Calculated properties

Compound & System & Functional & Remark & Standard deviation over atoms of the initial-state Hf 4f shift [eV] \\
\hline
TiN(111)/amorphous HfO$_2$/TiN(111) with an excess of 5.2 O atoms nm⁻² & mean line of the regular Hf atoms 3 to 5.5 Å from the metal in the amorphous HfO2 in a stack & PBEsol on r2SCAN geometries & one small model of the interface; the stack has a lower, rebuilt form; the frozen core made Hf's shifts 21% too large in test molecules & 0.33 \\